Calculated properties

PBEsol run on CuAsN2 in No. 1 finished: DOS near EF (about ±0.4 eV) = 0.447 states/eV per atom, relative energy vs. I-42d ordering = 167.8 meV per atom
r2SCAN+rVV10 run on C7H8S in P21 finished: CBM effective mass = 1.35 m_e
PET-OMat-S (machine-learned potential) run on NiTe5 in Cmmm finished: lowest zone-center optical phonon frequency (negative if imaginary) = -35.64 cm-1
PBEsol run on FePt3Pd12 in No. 123 finished: volume per atom = 14.5 Å3/atom
mBEEF run on TiTaRe3 in No. 42, ε_biax = -3.6% in the (001) plane, all other strains zero finished: DOS near EF (about ±0.2 eV) = 0.570 states/eV per atom
HSE06+D3 run on LiCaCl3 in No. 36 finished: volume per atom = 22.5 Å3/atom
r2SCAN+D3(BJ) run on HfTaSnTe6 in No. 156, +1% strain applied along the [11-20] axis finished: DOS near EF (about ±0.2 eV) = 0.420 states/eV per atom, strain energy = 0.634 meV per atom, uniaxial stress σ (positive in tension) = 0.649 GPa
PBEsol run on Hf2NbGa2 in No. 127, in the unit cell of Ta2NbGa2 finished: DOS near EF (about ±0.2 eV) = 0.752 states/eV per atom, shear modulus (VRH average) = 112.5 GPa, modulus of elasticity (Hill average) = 286.9 GPa, elastic stiffness constant C11 = 351.8 GPa, elastic stiffness constant C12 = 143.8 GPa, elastic stiffness constant C13 = 159.3 GPa
optB88-vdW run on Mg2Sc2Pd3Pt9 in No. 139 (remark: doubtful: it includes the strain energy of another functional's geometry) finished: heat of formation = -0.83 eV atom⁻¹
rVV10 run on CrIrTe in No. 63, P = 4 GPa finished: volume per atom = 19.5 Å3/atom
r²SCAN run on Ag8Fe in No. 139 (remark: not the ground state) finished: heat of formation = 0.14 eV atom⁻¹
r²SCAN run on Ge2Si3 in No. 74, ε_biax = +1% in the (010) plane finished: hole conductivity effective mass (directional harmonic mean) = 0.165 m_e, strain energy = 2.529 meV per atom, average in-plane normal stress (+ tensile, − compressive) = 1.990 GPa